Calculated properties

crystal & symmetry & system & theory & remark & result \\
\hline
RbLiCu$_{2}$(SO$_{4}$)$_{2}$(OH)·H$_{2}$O & Cm, #8 & - & r²SCAN+U & - & Li quadrupolar coupling magnitude 0.149 MHz; highest-frequency Li NQR line 0.082 MHz; V$_{zz}$ at the Cu nucleus -5.96 ×10²¹ V/m²; EFG asymmetry parameter η at the Cu site 0.68; Cu quadrupolar coupling magnitude 31.7 MHz; highest-frequency Cu NQR line 17.0 MHz \\
InAg$_{3}$Y$_{4}$ & R$\bar{3}$m, #166 & - & r2SCAN & - & average interband contribution to Im(ε) in the 800–2500 nm range 21 \\
Rh$_{5}$La$_{7}$ & C2/m, #12 & - & r2SCAN & - & occupation n_5d per La atom 2.0; occupied La 5d band centre relative to E$_{F}$ -2.09 eV; occupation n_4f per La atom 0.2; occupied La 4f band centre relative to E$_{F}$ -2.08 eV; occupation n_4d per Rh atom 8.4; occupied Rh 4d band centre relative to E$_{F}$ -2.49 eV \\
V$_{2}$Bi$_{3}$TlO$_{10}$ & P1, #1 & - & r2SCAN & - & ⟨q$_{Bader}$⟩(Tl) 0.80 e; ⟨q$_{Bader}$⟩(Bi) 2.01 e; ⟨q$_{Bader}$⟩(V) 2.24 e; ⟨q$_{Bader}$⟩(O) -1.13 e \\
C$_{10}$H$_{10}$Br$_{2}$CdN$_{2}$ & Pnnm, #58 & - & r²SCAN+rVV10 & - & V$_{zz}$ at the Br nucleus -13.2 ×10²¹ V/m²; EFG asymmetry parameter η at the Br site 0.06; Br quadrupolar coupling magnitude 98.2 MHz; highest-frequency Br NQR line 49.1 MHz \\
Ag$_{2}$CoLa$_{6}$ & P2$_{1}$/c, #14 & - & r2SCAN & - & partial DOS of La 5d states at E$_{F}$ per eV and La atom 1.03; partial DOS of La 4f states at E$_{F}$ per eV and La atom 0.097; partial DOS of Co 3d states at E$_{F}$ per eV and Co atom 0.31; partial DOS of Ag 4d states at E$_{F}$ per eV and Ag atom 0.045 \\
Y2RhIrZn & Imm2 & - & r2SCAN & - & Zn quadrupolar coupling magnitude 30.6 MHz; highest-frequency Zn NQR line 8.87 MHz \\
Al$_{3}$AgLa$_{3}$ & C2/m, #12 & - & r2SCAN & - & 11 component of the elastic stiffness tensor in Voigt notation 93.1 GPa; 12 component of the elastic stiffness tensor in Voigt notation 30.3 GPa; 13 component of the elastic stiffness tensor in Voigt notation 34.3 GPa; 22 component of the elastic stiffness tensor in Voigt notation 87.5 GPa; 23 component of the elastic stiffness tensor in Voigt notation 26.7 GPa; 33 component of the elastic stiffness tensor in Voigt notation 70.5 GPa \\
MnK$_{6}$F$_{8}$ & Fm$\bar{3}$m, #225 & - & r²SCAN+U & - & magnetization 0.20 T \\
ZnSc$_{6}$Sb$_{2}$ & P$\bar{6}$2m, #189 & - & r2SCAN & - & V/N 22.9 A^3/atom \\
C32H28Cl2CuN4O2 & P-1 & - & r²SCAN+rVV10 & - & absolute difference between majority- and minority-spin VBM energies 0.37 eV; opposite-spin conduction band edge above the CBM 0.00 eV \\
GaBiSr$_{2}$O$_{6}$ & P2$_{1}$/c, #14 & - & r2SCAN & - & Pugh's ductility index (B/G) 2.08; longitudinal wave speed c$_{L}$ 5.83 km/s; shear wave velocity 3.16 km/s; average sound velocity 3.52 km/s; θ$_{Debye}$ 446 K; minimum lattice thermal conductivity 1.2 W m⁻¹ K⁻¹ \\
Ga$_{2}$IrCr & Fm$\bar{3}$m, #225 & - & r2SCAN & - & total magnetic moment per atom 0.83 μ_B/atom \\
Al$_{6}$TiHf & P4/mmm, #123 & - & r2SCAN & - & ⟨q$_{Bader}$⟩(Hf) 0.65 e; ⟨q$_{Bader}$⟩(Ti) 0.87 e; ⟨q$_{Bader}$⟩(Al) -0.25 e \\
GaCuTeS & Cc, #9 & - & r²SCAN shifted to the HSE06 gap & - & calculated blueshift of the absorption onset from the bandgap 0.16 eV; direct-transition absorption onset at α = 10 × 10⁴ cm⁻¹ 2.53 eV; α at 589 nm (direct transitions only) 4.0 per μm; ideal solar cell efficiency for a 0.5 μm thick absorber with direct absorption only 25.7 % \\
CuMnCr2O6 & P1 & - & r²SCAN+U & - & average Bader volume of Cu 8.8 Å³; average Bader volume of Mn 6.8 Å³; average Bader volume of Cr 7.6 Å³; average Bader volume of O 11.0 Å³ \\
Bi4GeSe7 & P-3m1 & - & r²SCAN+rVV10 & - & Pugh's ductility index (B/G) 1.60; longitudinal wave speed c$_{L}$ 3.02 km/s; shear wave velocity 1.76 km/s; average sound velocity 1.96 km/s; θ$_{Debye}$ 192 K; minimum lattice thermal conductivity 0.40 W m⁻¹ K⁻¹ \\
NiCaSb & I4$_{1}$md, #109 & 121Sb Mössbauer effect & r2SCAN & - & Sb isomer shift relative to InSb 1.81 mm/s; Sb quadrupole coupling constant -2.85 mm/s; V$_{zz}$ at the Sb nucleus 6.50 ×10²¹ V/m²; EFG asymmetry parameter η at the Sb site 0.03 \\
PdTe & Fm$\bar{3}$m, #225 & - & r2SCAN & - & bulk elastic modulus 102 GPa \\
Ca5Ge2As6 & Pbam & - & r2SCAN & - & c-axis electron effective mass 0.12 m_0; effective mass of electrons along the crystallographic a axis 0.27 m_0; electron effective mass along b 0.35 m_0 \\
Sn$_{3}$FeY & Cmmm, #65 & - & r2SCAN & - & minimum Fe–Sn interatomic distance 2.47 Å; minimum Y–Sn interatomic distance 3.35 Å \\
BaCaCoN2 & C2/m & - & r2SCAN & - & energy separation to the next valence band of the same spin 0.47 eV \\
Ni$_{4}$Ca$_{3}$Ge$_{4}$ & I$\bar{4}$3m, #217 & - & r2SCAN & - & imaginary part of the dielectric constant due to interband transitions at 3 eV 11; imaginary part of the dielectric constant due to interband transitions at 5 eV 8.0 \\
In$_{3}$Fr$_{2}$ & I4/mmm, #139 & - & r2SCAN & - & reflectance at 450 nm 52 %; reflectance at 550 nm 57 %; reflectance at 633 nm 55 %; reflectance at 650 nm 54 % \\
EuNi2As2 & I4/mmm & - & r2SCAN & - & normalized volume derivative of the magnetic moment, (V/M)(dM/dV) 0.04; bulk modulus of elasticity 86.1 GPa \\
SmTiO3 & Pnma & - & HSE06 & 4f levels left out & calculated E$_{gap}$ 2.03 eV \\
AgAsF6 & P-31c & - & r2SCAN & - & V/N 14.1 A^3/atom \\
LaFe2C2 & Fddd & - & r2SCAN & - & occupation n_5d per La atom 2.2; occupation n_4f per La atom 0.3; occupied La 4f band centre relative to E$_{F}$ -2.28 eV; occupation n_3d per Fe atom 6.7; occupied Fe 3d band centre relative to E$_{F}$ -2.44 eV; occupation n_2p per C atom 3.3 \\
quaternary Heusler SnRhCoMn & - & - & r2SCAN & - & bulk elastic modulus 168 GPa \\
YSmNa$_{2}$Te$_{4}$ & P2/m, #10 & - & r²SCAN+rVV10 & - & V/N 31.6 A^3/atom \\
La8Co3Pt2 & C2/m & - & r2SCAN & - & free-carrier plasma frequency 1.87 eV; Fermi velocity v$_{F}$ (rms) 2.45 ×10⁵ m/s; ρλ 37.4 ×10⁻¹⁶ Ω m²; min. plasma freq. 1.58 eV; largest intraband plasma frequency 2.17 eV; resistivity × MFP along the best axis 29.0 ×10⁻¹⁶ Ω m² \\
RhCoSr$_{3}$O$_{6}$ & C2/c, #15 & - & r²SCAN+U & - & heat of formation -2.29 eV/atom \\